First-principles data

hybrid DFT (HSE06) gives Ca2ScO3F (P4/nmm) a theoretical minimum direct energy gap of 5.457 eV. vdW-DF-cx gives VIr2Zn (P4/mmm) an atomic volume of 13.6 Å3/atom.